DFT results

Formula & Symmetry & Theory & Remark & Pugh ratio (K/G) & Longitudinal sound velocity vL [km/s] & Shear sound velocity [km/s] & Mean sound velocity vm [km/s] & θD [K] & κ_min [W/(m·K)] \\
\hline
Ag1 Ca2 Pd1 & P21/m & DFT-r2SCAN & metallic, and in good metals electrons carry most of the heat & 2.31 & 3.84 & 2.01 & 2.25 & 229 & 0.51 \\